First-principles data

formula & system & functional & remark & unrelaxed binding energy of HfBr2 (cost of removal as a neutral unit, all atoms fixed) [eV] \\
\hline
(-111) surface of monoclinic HfO2, originally clean, then Br-substituted (O replaced by 2 Br, 0.8 per nm²) & recoil ejection of HfBr2 from the surface, kick along the outward normal to the group HfBr2 as a whole with ligands that it shared with its neighbours, which has 5 Hf-O and 3 Br-Hf bonds to the surface and whose Hf lies 1.98 Å below the highest atom, 1.31 nm² cell at 0 K & RPBE on r2SCAN geometries & not checked against measurements & 16.42 \\